Computed values

| Formula | Case | Theory | Remark | A_iso(¹¹⁵In) [MHz] | Weakest principal hyperfine coupling to the indium-115 nucleus [MHz] | A_mid(¹¹⁵In) (hyperfine principal value of intermediate magnitude) [MHz] | Largest-magnitude eigenvalue of the In-115 hyperfine matrix [MHz] |
|---|---|---|---|---|---|---|---|
| low-density non-crystalline InGaZnO₄ (mass density 5.53 g/cm³) | In atom (neighbours O at 2.07, 2.17, 2.20, 2.24 and 2.32 Å; nearest metal Ga at 3.09 Å; 2.11 Å from the defect) at an O vacancy (charge +1; the missing O was bonded to 2 In and 2 Ga; nearest metals Ga at 1.9 Å, In at 2.1 Å, Ga at 2.5 Å, In at 2.6 Å and Ga at 3.4 Å) | HSE06 on r2SCAN geometries | not checked against measurements; a learned potential made the glass; this method's Ga and In couplings were 30 to 70% too small in two measured radicals; the isotropic part lacks core polarization; this form is never the stable one in HSE06 | 1040 | 1000 | 1003 | 1117 |